Simulation summary

Q: What does HSE06 give for ZrTiWSi2 (Cmmm)?
A: The atomic volume is 16 A^3/atom.